Simulation summary

Formula	Space group	Functional	Result
L12 TaCo3	Pm-3m	r²SCAN	magnetization M 0.46 μB/atom
Ti3O5	C2/m	r²SCAN+U	shear elastic modulus 58 GPa; Young's modulus of elasticity 153 GPa